Calculated properties

When a C atom (bonded to 3 H and C; one of 2 alike) of intact adsorbed acetylacetone (enol) on pristine GaAs (110) facet (surface coverage 0.74 nm⁻²) is calculated with r2SCAN+rVV10, the bond length C-H is 1.09 Å, the bond length C-C is 1.49 Å and the height above the adsorbate-free surface's top heavy atom is 2.3 Å.
We ran rev-vdW-DF2 on C-doped puckered SnS monolayer, C on the S sublattice, free-standing (remark: an unsure charge correction; its spin or shape changed in this method; such values missed their lab check) and found that its transition level above valence band (+2/+1) is 0.05 eV, its transition level below conduction band (+2/+1) is 1.45 eV and its transition level relative to the vacuum level (+2/+1) is -4.74 eV.
We ran r2SCAN+rVV10//rev-vdW-DF2 on the reaction C2H5* → CH3* + CH2* on Co/Si-terminated CoSi(100) (remark: the same calculation in rev-vdW-DF2 missed its lab check; the slab's lower magnetic state isn't used) and found that its activation barrier from the adsorbed reactant is 1.40 eV.
When Ag_4 cluster on the clean TiN(100) surface (lowest-energy 3D or upright configuration) is calculated with r2SCAN+rVV10, the shortest Ag-Ag distance within the cluster is 2.59 Å, the shortest distance to a surface N atom is 2.21 Å, the net Bader charge on the cluster is -0.28 e, the net Hirshfeld spin moment on the cluster is 0.0 μB and the adhesion energy against the free cluster frozen in this shape (positive if bound) is 3.09 eV.
We ran r2SCAN+rVV10 on one adsorbed Mo atom on the bare (100) surface of MgO (prior to any reaction with the substrate) (remark: this method missed its lab check) and found that its binding energy against the free atom (positive if bound) is 0.64 eV.
When the reactant-complex minimum on the gas-phase potential energy surface for the oxidative addition Co(CO)$_2$(NO) + H$_2$O → CoH(OH)(CO)$_2$(NO) (spin singlet) is calculated with PW6B95-D3(BJ)//ωB97X-D3(BJ) (remark: not checked against measurements; spin-contaminated), the enthalpy at 298 K relative to the separated reactants is -47.9 kJ/mol.
We ran r²SCAN on a $\mathrm{C_{Si}}$-$\mathrm{V_{Si}}$ pair in α-quartz SiO$_2$ (P3$_2$21, #154) (charge 0, C1 symmetry, local vibrational mode: the 3rd highest of 5, in a phonon gap) (remark: its lab check passed, but had no case like this; may depend on the cell's size and k-points) and found that its isotope shift of the harmonic wavenumber (¹⁸O in place of ¹⁶O at the defect's O) is -2.1 cm-1.
When the $\mathrm{Au_{Hf}}$ defect in monoclinic HfO$_2$ (P2$_1$/c, #14) (charge -1, atom: O with 3 Hf at 2.04 to 2.16 Å, 3.0 Å from the defect) is calculated with PBEsol ΔSCF on r2SCAN geometries (remark: such values missed their lab check), the core-level O 1s binding-energy shift (relative to the same site in the perfect crystal) is -0.99 eV and the core-level O 1s binding-energy shift (relative to the mean over O's sites in the perfect crystal) is -0.76 eV.
We ran BEEF-vdW on rescaled rev-vdW-DF2 geometries on Al substituting for one Cu atom at a depth of 5.4 Å in Cu(100) (remark: the same calculation in rev-vdW-DF2 missed its lab check on pure metals) and found that its substitution energy (Al taken from solid Al, Cu returned to solid Cu) is -0.69 eV.
We ran ωB97M-V without VV10//ωB97X-D3(BJ) on gaseous Mg(OH)2 (name: dihydroxomagnesium) and found that its dipole moment is 0.18 D.
We ran r²SCAN on an O atom (bonded to 2 In and 1 Ga; 3.61 Å from the defect) at interstitial H (charge -1; as a hydroxyl; nearest metals In at 2.6 Å, In at 2.8 Å, In at 2.8 Å, In at 2.9 Å and Ga at 3.0 Å) in amorphous In-Ga-O with In:Ga = 3:1 (remark: not checked against measurements; a learned potential made the glass; the structure isn't a minimum in HSE06; it may ionize in a larger cell; metals trap two of the electrons, and in HSE06 such forms are almost never as stable as charge +1; includes a lasting rearrangement of the glass; without the cell's charged background, about 0.2 eV higher per unit of positive charge; with the core hole its sign may differ) and found that its initial-state O 1s binding-energy shift (relative to its element's mean in the defect-free film) is 0.16 eV and its initial-state O 1s binding-energy shift (relative to the same atom without the defect) is -0.05 eV.
We ran rev-vdW-DF2 on SiH3CH3 adsorbed on Ni/Si-terminated NiSi(111) (remark: this method missed its lab check) and found that its adsorption energy (negative if bound) is -0.38 eV and its formation energy (against CH4(g), SiH4(g) and H2(g)) is -0.13 eV.
We ran ωB97M-V//r2SCAN+rVV10 on the reaction Zn* + Ga(CH3)3(g) → [1 Ga in Zn's place, with 1 CH3 adsorbed]* + Zn(CH3)2(g) at a top Zn atom (originally bonded to 3 O) on bare wz-ZnO(10-10) (1.34 nm² slab cell) (remark: not checked against measurements) and found that its reaction energy of the conversion is -1.10 eV.
We ran optB88-vdW//rev-vdW-DF2 on the splitting of adsorbed TiCl into titanium and chlorine adatoms on the aluminum-terminated (110) face of gamma-phase TiAl (remark: the same calculation in rev-vdW-DF2 missed its lab check) and found that its activation barrier from the adsorbed reactant is 0.96 eV.
When the gas-phase reaction AlMe2(OEt) → AlMe2 + OEt is calculated with a collision-limit estimate on CCSD(T)//PBE0-D3(BJ) (remark: not checked against measurements), the log10 of an upper bound on the high-pressure rate constant in s⁻¹ (200 °C) is -35.6, the log10 of an upper bound on the high-pressure rate constant in s⁻¹ (300 °C) is -26.1 and the log10 of an upper bound on the high-pressure rate constant in s⁻¹ (400 °C) is -19.3.
When tetrakis(dimethylamido)hafnium adsorbed on a full inhibitor layer of bis(dimethylamino)dimethylsilane (bound by SiMe2(NMe2)2 → SiC6H17N2* + ½ H2; 2.0 per nm²) on clean Mo(110) surface (in-plane cell area 1.54 nm²) is calculated with optB88-vdW//r2SCAN+rVV10 (remark: not checked against measurements), the molecular adsorption energy (negative if bound) is -0.86 eV.
We ran r²SCAN on β-Ga2O3 (C2/m) with Cl on 1.11% of the O sites (6.3×10²⁰ cm⁻³) (periodic array of neutral dopants, site beside 3 Ga (1 of them tetrahedral), at the undoped r2SCAN lattice) (remark: the same calculation in HSE06 missed its lab check) and found that its change from spin-orbit coupling in the optical effective mass (undoped host with as many electrons in rigid bands) is 0.0 %.
We ran HSE06 on r2SCAN+rVV10 geometries on Mg and Ta co-doped wurtzite AlN (8.33% and 4.17% of cation sites, respectively) (zero pressure, single Al$_{42}$Mg$_4$Ta$_2$N$_{48}$ SQS realization, lowest switching path found with all atoms free to move independently, 48 f.u.) (remark: not checked against measurements) and found that its switching barrier is 80.1 meV per formula unit.
When a free-standing (010) nanofilm (thickness 1.24 nm) of TiSi$_2$ (Fddd, #70) (a < b < c setting, 18 atomic planes, Si-terminated top and bottom, as-cut spacing of 0.72 Å to the next Ti plane, 300 K, I ∥ [100]) is calculated with RPBE on rescaled r2SCAN geometries (remark: not checked against measurements), the ballistic conductance per width (Fermi level shifted by -0.2 eV) is 10.2 G₀/nm, the ballistic conductance per width (Fermi level shifted by -0.1 eV) is 9.60 G₀/nm, the ballistic conductance per width (Fermi level shifted by +0.1 eV) is 8.35 G₀/nm and the ballistic conductance per width (Fermi level shifted by +0.2 eV) is 6.66 G₀/nm.
When SrSnO$_3$ perovskite ((001)-oriented film under 0% biaxial strain, Pnma phase, pseudocubic axes with a ≤ b) is calculated with r2SCAN+rVV10 (remark: this method missed its lab check; r2SCAN+rVV10 missed a lab check of how strain shifts anatase's soft mode), the soft-mode frequency along a is 151 cm-1, the soft-mode frequency along b is 149 cm-1, the soft-mode frequency along c is 151 cm-1, the soft-mode share of the ionic permittivity along a is 0.13, the soft-mode share of the ionic permittivity along b is 0.30 and the soft-mode share of the ionic permittivity along c is 0.17.
When β-Ga$_2$O$_3$ (space group C2/m) doped with 6.3×10²⁰ cm⁻³ Si substituting for 1.67% of the Ga (charge-neutral periodic doping, site bonded to 4 oxygen atoms, cell fixed to the undoped r2SCAN lattice, no spin-orbit interaction) is calculated with r²SCAN (remark: not checked against measurements), the Fermi level above the conduction band edge (undoped host with as many electrons in rigid bands) is 0.838 eV and the density of states at the Fermi level (undoped host with as many electrons in rigid bands) is 1.4e+21 per eV per cm³.
When Si on Ga's site next to a vacancy of Zn in InGaZnO4 (P2/m) (Ga and Zn ordered in rows, charge -1, C1 symmetry, local vibrational mode: the highest of 4, mainly a stretch of O-Si) is calculated with PBEsol at r2SCAN's lattice (remark: its lab check passed, but had no case like this), the harmonic wavenumber is 923 cm-1.
We ran r2SCAN with half a core hole on an O atom (neighbours Zn at 1.96 Å (which has 4 O), Zn at 2.06 Å (5 O), In at 2.08 Å (5 O), Zn at 2.14 Å (4 O)) in amorphous indium gallium zinc oxide with an atomic ratio of In:Ga:Zn = 3:1:1 (defect-free quenched configuration #4, spectral broadening 1 eV, measured ZnO peak used as the energy calibration standard) (remark: not checked against measurements; a learned potential made the glass) and found that its peak cross-section of the O K-edge absorption (1st of 3 peaks) is 0.81 Mb, its peak cross-section of the O K-edge absorption (2nd of 3 peaks) is 0.93 Mb and its peak cross-section of the O K-edge absorption (3rd of 3 peaks) is 0.49 Mb.
When the gas-phase dissociation AlH(NH3) → Al(NH3) + H is calculated with CCSD(T)//ωB97X-D3(BJ) (remark: not checked against measurements; a structure keeps a stray imaginary mode), the bond dissociation energy at 0 K is 3.09 eV.
When a threefold-coordinated Si with two O and one Si neighbours and an unpaired dangling bond, near the SiO$_2$/Si(001) interface (model 2) (0.9 Å into the amorphous SiO2 from interface 1, total charge +1, reaction: Si-H + H in a bond of the channel → bare Si + H2) is calculated with HSE (remark: one path at one site in one model; the bonds that change differ from those named; this method missed its lab check), the energy of the initial state relative to the neutral dangling bond alone, H2 in the gas and a hole at the valence edge of Si is -0.71 eV and the energy of the transition state relative to the neutral dangling bond alone, H2 in the gas and a hole at the valence edge of Si is 0.69 eV.
When interstitial Co in BN (F-43m) is calculated with DD-RSH-CAM (remark: a lower state may be missing; this method missed its lab check), the lowest stable charge is -1 e.
When an O atom (bonded to 2 Ga and 1 Zn; 2.48 Å from the defect) at an O vacancy (charge +2; the missing O was bonded to 3 Ga; nearest metals Ga at 2.0 Å, Ga at 2.1 Å, Ga at 2.2 Å, Zn at 2.7 Å and Zn at 3.1 Å) in amorphous indium gallium zinc oxide with an atomic ratio of In:Ga:Zn = 1:2:1 is calculated with r²SCAN (remark: such values missed their lab check; a learned potential made the glass), the quadrupole coupling C_Q of ¹⁷O is 4.93 MHz and the field-gradient asymmetry η is 0.50.
We ran a collision-limit estimate on ωB97M-V//PBE0-D3(BJ) on the gas-phase reaction BCl2Br → BCl2 + Br (remark: not checked against measurements) and found that its log10 of an upper bound on the high-pressure rate constant in s⁻¹ (200 °C) is -29.0, its log10 of an upper bound on the high-pressure rate constant in s⁻¹ (300 °C) is -21.0 and its log10 of an upper bound on the high-pressure rate constant in s⁻¹ (400 °C) is -15.5.
We ran HSE06 on r2SCAN geometries on an In atom (neighbours O at 2.04, 2.07, 2.11 and 2.14 Å; nearest metal Ga at 3.26 Å; 2.46 Å from the defect) at an O vacancy (charge +1; the missing O was bonded to 3 In and 1 Ga; nearest metals Ga at 1.9 Å, In at 2.3 Å, In at 2.5 Å, In at 2.8 Å and In at 3.5 Å) in amorphous indium gallium zinc oxide with an atomic ratio of In:Ga:Zn = 10:1:1 (remark: a learned potential made the glass; this form is never the stable one in HSE06) and found that its net s spin on the atom (in its PAW sphere) is 0.006 electrons, its net p spin on the atom (in its PAW sphere) is 0.006 electrons and its net d spin on the atom (in its PAW sphere) is 0.005 electrons.
We ran B2GP-PLYP-D3(BJ)//ωB97X-D3(BJ) on the gas-phase dissociative ionization e⁻ + GeFCl2 → GeCl2 + F⁺ + 2 e⁻ (remark: not checked against measurements) and found that its thermochemical threshold energy at 0 K is 20.52 eV.
When an isolated pair of neutral Hf and Ir atoms (lowest electronic state found, relative to the separate atoms) is calculated with scalar-relativistic LDA (remark: not checked against measurements), the interaction energy (1 Å apart) is 266.9 eV.
When an O vacancy with added 2 H near the interface of amorphous HfO2 on amorphous In2O3 (1.3 Å into the amorphous In2O3 from interface 1) is calculated with HSE (remark: one site in one model; a nearby site is lower; a lower state of another sort isn't counted; a lower structure may be missing; the passivant doesn't stay bonded at the defect; not checked against measurements), the binding energy (positive if bound) relative to 2 separate atoms of interstitial H 4.9 Å into the amorphous In2O3 (Fermi level at the VBM of amorphous In2O3) is -2.11 eV, the binding energy (positive if bound) relative to 2 separate atoms of interstitial H 4.9 Å into the amorphous In2O3 (Fermi level at mid-gap of amorphous In2O3) is -2.11 eV and the binding energy (positive if bound) relative to 2 separate atoms of interstitial H 4.9 Å into the amorphous In2O3 (Fermi level at the CBM of amorphous In2O3) is -2.11 eV.